Computed values

NaHoGeO4 (space group Pnma), (0 1 0) surface plane, terminated by a half-occupied layer of Na over O
functional: r2SCAN
remark: 4f levels left out
calculated band gap energy at the crystal face: 3.83 eV

ilmenite-type ZnSnO3, Zn self-interstitial (Zn_{i})
functional: HSE06
remark: further charges may be stable
E(2+/+) - E_VBM: 3.29 eV
E_CBM - E(2+/+): 0.07 eV
E(+/0) - E_VBM: 3.34 eV
E_CBM - E(+/0): 0.02 eV

Sc2ZrMoO8 (space group Cmmm), (1 1 2) surface plane, terminated by O over 3 O
functional: r2SCAN
vertical relaxation of surface oxygen (negative towards the centre of the slab): -0.09 Å

Y2Ni12P7 (space group P-6), (10-10) surface plane, terminated by NiP over Ni
functional: r2SCAN
work function Φ: 4.92 eV

InSiTe3 (space group P-31m), O on Te's site, in the growth that favours it most
functional: r2SCAN+rVV10 with HSE06 band edges
formation energy with the Fermi level at midgap: 2.36 eV

Cu2Mg3Cl8 (space group C2/m)
functional: r2SCAN+rVV10
energy above hull (E_hull): 20 meV/atom
crystal binding energy relative to isolated atoms: 3.58 eV per atom
density: 2.96 g/cm³

kesterite Ag2ZnSnS4, Al atom occupying a Zn lattice site (AlZn), Δμ at the growth limit of lowest defect ΔHf
functional: r2SCAN with HSE06 band edges
formation energy with the Fermi level at midgap: 0.11 eV

rutile TiO2, migration of the F interstitial, -1 charge state
functional: r2SCAN
remark: In r2SCAN a form with the displaced host atom further from the guest, or the host further rearranged, lies up to 0.2 eV below the lowest compact form; this method missed its lab check
Em along [0 0 1]: 0.26 eV

Sb2S3 (space group C2/m), (1 0 0) surface plane, terminated by S over Sb and 2 S, from the bulk band edges
functional: HSE06
ionization potential: 5.90 eV

Sn2Se3S (space group P-1), (1 0 -1) surface plane, terminated by 2 Se (out of Sn2Se3) over Sn2Se (out of Sn2Se3) and S, from the bulk band edges
functional: HSE06
ionization potential: 6.88 eV

TaRuP (space group Pnma), (0 0 1) surface plane, terminated by Ru over P
functional: r2SCAN
work function Φ: 4.15 eV

Ca6Bi2AsP (space group P21/c), C atom occupying an As lattice site (CAs)
functional: r2SCAN+rVV10 with HSE06 band edges
no. of unpaired electrons for defect charge +1: 2
no. of unpaired electrons for defect charge 0: 1
no. of unpaired electrons for defect charge -1: 0.00

Yb2Sn (space group P63/mmc), (0001) surface, ending in half a plane of Yb over YbSn
functional: r2SCAN
work function Φ: 2.38 eV

YCo2RhSi2 (space group Imma), (011) surface, ending in Y over 2 Co
functional: r2SCAN
work function Φ: 4.01 eV

Ca3Ge2As4 (space group P21/c), H interstitial (H_{i})
functional: r2SCAN with HSE06 band edges
remark: further charges may be stable
E(+/−) - E_VBM: 0.86 eV
E_CBM - E(+/−): 0.36 eV

Mg3V2O8 (space group R-3m), Cl atom occupying an O lattice site (Cl_{O}), Wyckoff position 18h (0.15, 0.85, 0.58)
functional: r2SCAN with HSE06 band edges
E(+/0) - E_VBM: 2.87 eV
E_CBM - E(+/0): 2.11 eV

Cd0.371Mg0.629Se (space group F-43m), random substitutional alloy
functional: r2SCAN+rVV10
⟨dNN(Cd–Se)⟩: 2.64 Å
⟨dNN(Mg–Se)⟩: 2.57 Å

MgHfZn4 (space group P6/mmm), (10-12) surface plane, terminated by Zn over Zn and MgHf
functional: r2SCAN
work function Φ: 4.24 eV

hexagonal WC (space group P-6m2), (0001) surface plane, terminated by a half-occupied layer of C over W
functional: r2SCAN
isotropic surface stress f (tensile positive): 1.3 N/m

ZnCN2 (space group I-42d), neutral N vacancy (VN), N-rich growth conditions
functional: r2SCAN
ΔEf without atomic relaxation: 4.24 eV
change in net magnetic moment: 1 μB

layered perovskite BaLa2In2O7, N atom occupying an O lattice site (NO), Wyckoff position 8h (0, 0.5, 0.11), at the chemical potential limit most favourable to the defect
functional: r2SCAN with HSE06 band edges
remark: further charges may be stable
formation energy with the Fermi level at midgap: 2.52 eV

wurtzite InP, O atom occupying a P lattice site (OP), Δμ at the growth limit of lowest defect ΔHf
functional: r2SCAN+rVV10 with HSE06 band edges
formation energy with the Fermi level at midgap: 1.56 eV

MoTe2 (space group P-6m2), F on Te's site, site 2h at 1/3 2/3 0.08
functional: DD-RSH-CAM
E(+/0) - E_VBM: 0.46 eV
E_CBM - E(+/0): 0.78 eV

Nb0.75V2.25B4 (space group Immm), random substitutional alloy
functional: r2SCAN
⟨dNN(Nb–B)⟩: 2.35 Å
⟨dNN(V–B)⟩: 2.31 Å